First-principles data

intermetallic Li2Ru4Ga3 (I4/mmm) by r2SCAN+rVV10 -> cell volume per atom 13.7 Å³/atom
potassium lutetium oxide KLuO2 (P63/mmc) by r2SCAN+rVV10 -> cell volume per atom 15.1 Å³/atom